{"compound": "the 180° domain wall on (21-30) in wurtzite BeO", "system": "an IDB* with a kink every 2½ cells, whose step moves those kinks, at -4% biaxial strain across the polar axis", "method": "r2SCAN+rVV10", "remark": "this method missed its lab check", "expansion across the wall [pm]": 2}
{"compound": "Cu", "space_group": "Fm-3m, #225", "system": "pair of B atoms occupying interstitial sites, 108-site supercell, B–B distance 4.29 Å, no shared host neighbors, each B coordinated by 6 Cu", "method": "PBEsol on rescaled r2SCAN geometries", "remark": "not checked against measurements; the lone B has another site of nearly the same energy; the interaction reaches far, so further shells and periodic images may matter; may not be converged with the k-mesh", "binding energy (positive if they attract) [eV]": 0.084}